transition-state theory on optB88-vdW//r2SCAN+rVV10 predicts that isopropoxodimethylaluminium adsorbed on a full inhibitor layer of acetylacetone (enol) (bound by Hacac → C5H7O2* + ½ H2; 2.7 per nm²), less one molecule per cell, on bare W(110) surface (1.48 nm² cell, gas at 10 Pa) (remark: not checked against measurements; with estimated vibrations) has a common logarithm of the fraction of sites occupied by the intact molecule at equilibrium at 250 °C, disregarding reactions of 0.0.
transition-state theory on optB88-vdW//r2SCAN+rVV10 gives (diethylamino)trimethylsilane adsorbed on bare Mo(110) surface (1.12 nm² cell, gas at 10 Pa) (remark: not checked against measurements) a common logarithm of the fraction of sites occupied by the intact molecule at equilibrium at 250 °C, disregarding reactions of -5.0.
transition-state theory on r2SCAN+rVV10 predicts that bis(acetylacetonato)dioxomolybdenum adsorbed on a full inhibitor layer of acetic acid (bound by AcOH + NH2* → C2H3O2* + NH3; 4.3 per nm²) on a-Si$_3$N$_4$ with an areal density of 4.3 per nm² for NH$_2$ and 4.3 per nm² for NH (1.16 nm² cell, gas at 10 Pa) (remark: not checked against measurements; one patch of a glass that a learned potential made; the slab has a lower form; with estimated vibrations) has a common logarithm of the fraction of sites occupied by the intact molecule at equilibrium at 250 °C, disregarding reactions of -5.6.
transition-state theory on optB88-vdW//r2SCAN+rVV10 predicts that H2 adsorbed on a full inhibitor layer of iodoethane (bound by EtI + H* → C2H5* + HI; 4.5 per nm²) on amorphous Al$_2$O$_3$ film surface with an areal OH density of 7.2/nm² (1.11 nm² cell, gas at 10 Pa) (remark: r2SCAN+rVV10 missed its lab check on layers' densities and losses; one patch of a glass that a learned potential made; the slab has a lower form) has a common logarithm of the fraction of sites occupied by the intact molecule at equilibrium at 250 °C, disregarding reactions of -7.3.
transition-state theory on HSE06-D3(BJ)//r2SCAN+rVV10 gives MoO2Cl2 adsorbed on a full inhibitor layer of tris(dimethylamino)(methyl)silane (bound by SiMe(NMe2)3 + H* → SiC5H15N2* + C2H7N; 1.4 per nm²), less one molecule per cell, on amorphous SiO$_2$ film surface with an areal OH density of 4.1/nm² (1.45 nm² cell, gas at 10 Pa) (remark: not checked against measurements; one patch of a glass that a learned potential made; the slab has a lower form; with estimated vibrations) a common logarithm of the fraction of sites occupied by the intact molecule at equilibrium at 400 °C, disregarding reactions of -6.9.
transition-state theory on rev-vdW-DF2//r2SCAN+rVV10 gives MoO2Cl2 adsorbed on a full inhibitor layer of ethanethiol (bound by EtSH → C2H5S* + ½ H2; 5.0 per nm²) on clean (100) surface of TiN (1.78 nm² cell, gas at 10 Pa) (remark: not checked against measurements; with estimated vibrations) a common logarithm of the fraction of sites occupied by the intact molecule at equilibrium at 400 °C, disregarding reactions of -11.6.
transition-state theory on optB88-vdW//r2SCAN+rVV10 predicts that MoCl5 adsorbed on bare (010) surface plane of NiSi (Pnma indexing, shortest cell edge along b) (1.13 nm² cell, gas at 10 Pa) (remark: not checked against measurements; the slab has a lower form) has a common logarithm of the fraction of sites occupied by the intact molecule at equilibrium at 250 °C, disregarding reactions of 0.0.
transition-state theory on r2SCAN+rVV10 predicts that bis(acetylacetonato)dioxomolybdenum adsorbed on amorphous MoO$_3$ with an OH density of 4.1 nm⁻², as a model of native Mo oxide (1.46 nm² cell, gas at 10 Pa) (remark: not checked against measurements; one patch of a glass that a learned potential made) has a common logarithm of the fraction of sites occupied by the intact molecule at equilibrium at 250 °C, disregarding reactions of 0.0.
transition-state theory on rev-vdW-DF2//r2SCAN+rVV10 predicts that tetrakis(dimethylamido)hafnium adsorbed on a full inhibitor layer of (dimethylamino)trimethylsilane (bound by SiMe3(NMe2) + H* → SiC3H9* + C2H7N; 3.0 per nm²) on hydroxylated monoclinic ZrO$_2$ ($\bar{1}$11) surface with a bridging OH density of 4.5 nm⁻² (1.33 nm² cell, gas at 10 Pa) (remark: not checked against measurements; with estimated vibrations) has a common logarithm of the fraction of sites occupied by the intact molecule at equilibrium at 250 °C, disregarding reactions of -10.1.
transition-state theory on optB88-vdW//r2SCAN+rVV10 gives tetrakis(dimethylamido)hafnium adsorbed on a full inhibitor layer of bis(dimethylamino)dimethylsilane (bound by SiMe2(NMe2)2 + 2 H* → SiC4H13N* + C2H7N; 2.0 per nm²) on amorphous WO3 with 4.1 OH per nm² (a model of tungsten's native oxide) (1.46 nm² cell, gas at 10 Pa) (remark: not checked against measurements; one patch of a glass that a learned potential made; other bonds change too; with estimated vibrations) a common logarithm of the fraction of sites occupied by the intact molecule at equilibrium at 250 °C, disregarding reactions of -6.5.
transition-state theory on HSE06-D3(BJ)//r2SCAN+rVV10 predicts that bis(ethylcyclopentadienyl)ruthenium adsorbed on HfO$_2$($\bar{1}$11) (monoclinic, chlorinated, terminal Cl 2.3/nm², bridging Cl 6.9/nm²) (1.31 nm² cell, gas at 10 Pa) (remark: not checked against measurements; includes the strain of a crowded layer) has a common logarithm of the fraction of sites occupied by the intact molecule at equilibrium at 250 °C, disregarding reactions of -6.1.
transition-state theory on rev-vdW-DF2//r2SCAN+rVV10 predicts that tetrakis(dimethylamido)hafnium adsorbed on a full inhibitor layer of butylamine (bound by BuNH2 → C4H10N* + ½ H2; 6.1 per nm²), less one molecule per cell, on bare Cu(111) surface (1.48 nm² cell, gas at 10 Pa) (remark: not checked against measurements; with estimated vibrations) has a common logarithm of the fraction of sites occupied by the intact molecule at equilibrium at 250 °C, disregarding reactions of -11.0.
transition-state theory on HSE06-D3(BJ)//r2SCAN+rVV10 gives MoO2Cl2 adsorbed on a full inhibitor layer of aniline (bound by aniline + OH* → C6H6N* + H2O; 3.9 per nm²) on amorphous Ta$_2$O$_5$ film surface with an areal OH density of 4.7/nm² (1.27 nm² cell, gas at 10 Pa) (remark: not checked against measurements; one patch of a glass that a learned potential made; the slab has a lower form; with estimated vibrations) a common logarithm of the fraction of sites occupied by the intact molecule at equilibrium at 400 °C, disregarding reactions of -8.3.
transition-state theory on rev-vdW-DF2//r2SCAN+rVV10 gives tetrakis(dimethylamido)molybdenum adsorbed on bare Ru(0001) surface (1.01 nm² cell, gas at 10 Pa) (remark: this method missed its lab check on desorption; crowded by its periodic images) a common logarithm of the fraction of sites occupied by the intact molecule at equilibrium at 250 °C, disregarding reactions of 0.0.
transition-state theory on optB88-vdW//r2SCAN+rVV10 predicts that PH3 adsorbed on clean p(2×2)-reconstructed Si$_{0.5}$Ge$_{0.5}$(100) surface with asymmetric dimers (1.22 nm² cell, gas at 10 Pa) (remark: not checked against measurements; one random arrangement of the alloy) has a common logarithm of the fraction of sites occupied by the intact molecule at equilibrium at 250 °C, disregarding reactions of -2.0.
transition-state theory on HSE06-D3(BJ)//r2SCAN+rVV10 gives (2,4-dimethylpentadienyl)(ethylcyclopentadienyl)ruthenium adsorbed on AlN(0001) fully covered by NH$_2$ and NH$_3$ in a 3:1 ratio, one per top Al site (1.00 nm² cell, gas at 10 Pa) (remark: not checked against measurements; crowded by its periodic images; the polar slab has an unscreened field) a common logarithm of the fraction of sites occupied by the intact molecule at equilibrium at 250 °C, disregarding reactions of -6.6.